crystal; space group; functional; √⟨u²⟩ per Cartesian component for La at 298 K [Å]; √⟨u²⟩ per Cartesian component for Si at 298 K [Å]; √⟨u²⟩ per Cartesian component for C at 298 K [Å]; √⟨u²⟩ per Cartesian component for O at 298 K [Å]
triclinic La2SiO7C; P-1; r2SCAN; 0.076; 0.068; 0.080; 0.097